Calculated properties

Within DFT-PBEsol, a neutral Nb-on-Ge antisite in trigonal NbGe$_{2}$ (P3$_{2}$12) (27-atom simulation cell, Nb-rich chemical potentials) is found to have an E$_{form}$ of 0.86 eV.
Within DFT-PBEsol, a neutral vacancy on the N sublattice (next to 1 Ge and 3 Si) in rhombohedral ordered Ge$_{1.5}$Si$_{1.5}$N$_{4}$ (R$\bar{3}$m) (supercell size: 28 atoms, reference: pure elements) (remark: doubtful) is found to have an E$_{form}$ of 3.95 eV.
Within DFT-PBEsol, a neutral vacancy on the S sublattice (next to 2 Hf and 1 Nb) in a sheet of NbHfS$_{4}$ (supercell of 36 atoms at an in-plane biaxial strain of +1%, chemical potentials of the pure elements) is found to have an E$_{form}$ of 2.36 eV.
A neutral Cd vacancy (site 1 of 2) in Cd2Zn2S3Se (P3m1) (32-atom cell, from the pure elements) was studied in r2SCAN+D3(BJ)-ATM (remark: doubtful: it includes the strain energy of another functional's geometry), where its E$_{form}$ equals 4.28 eV.
Within MACE-MPA-0 (machine-learned potential), a neutral vacancy on the Ge sublattice in orthorhombic Ge$_{2}$SnSiO$_{8}$ (Immm) (supercell size: 36 atoms, reference: pure elements) is found to have an E$_{form}$ of 10.30 eV.
Within DFT-r2SCAN, a neutral C vacancy (site 2 of 2) in graphite (C) (P63/mmc) (36-atom cell, from the pure elements) (remark: doubtful: it includes the strain energy of another functional's geometry) is found to have an E$_{form}$ of 7.93 eV.
A neutral S-on-Mo antisite (site 3 of 3) in Mo3ReS8 (Pmm2) (24-atom cell, from the pure elements) was studied in PBE+rVV10L (remark: doubtful: it includes the strain energy of another functional's geometry), where its E$_{form}$ equals 5.89 eV.
Within DFT-r2SCAN, a neutral Ge vacancy (next to 3 Ge and 1 Sn) in Sn3Ge4Si3 (R3m) (30-atom cell, from the pure elements) (remark: doubtful: it includes the strain energy of another functional's geometry) is found to have an E$_{form}$ of 2.62 eV.
Within PET-OMat-S (machine-learned potential), a neutral vacancy on the P sublattice (site 2 of 2) in trigonal Al$_{6}$P$_{5}$N (P31m) (supercell size: 36 atoms, reference: pure elements) is found to have an E$_{form}$ of 3.73 eV.
A neutral Rh-on-Se antisite in tetragonal Rh$_{2}$CuSe$_{4}$ (I4$_{1}$/amd) (supercell size: 28 atoms, reference: pure elements) was studied in PET-OMat-S (machine-learned potential), where its E$_{form}$ equals 2.90 eV.
Neutral interstitial C in trigonal EuBaSi$_{4}$ (P$\bar{3}$m1) (supercell size: 24 atoms, reference: pure elements) was studied in SevenNet-l3i5 (machine-learned potential), where its E$_{form}$ equals 1.55 eV.
Within DFT-PBEsol, a neutral vacancy on the N sublattice (next to 3 Si and 1 Zn) in rhombohedral ZnSiN$_{2}$ (R3m) (-1.2% biaxial epitaxial strain on (0001) (ordered-phase indexing), 28-atom simulation cell, elemental phases as reference) is found to have an E$_{form}$ of 5.02 eV.
Within DFT (LDA), a neutral Zr vacancy in D019 ZrNi3 (P63/mmc) (24-atom cell, Ni-rich) (remark: doubtful: it includes the strain energy of another functional's geometry) is found to have an E$_{form}$ of 3.90 eV.
Within r2SCAN+D3(BJ), a neutral vacancy on the Ga sublattice in trigonal GaIn$_{2}$P$_{3}$ (P3m1) (supercell size: 24 atoms, reference: pure elements) (remark: doubtful: it includes the strain energy of another functional's geometry) is found to have an E$_{form}$ of 4.62 eV.
A neutral Cu-on-W antisite in WCu (P4/mmm) (under -3% of biaxial strain in the (001) plane, 32-atom cell, W-rich) was studied in DFT-PBEsol, where its E$_{form}$ equals -0.61 eV.
Within DFT-PBE, a neutral Sn vacancy (site 2 of 2) in Sn3SiO8 (Cmmm) (24-atom cell, from the pure elements) (remark: doubtful) is found to have an E$_{form}$ of 10.01 eV.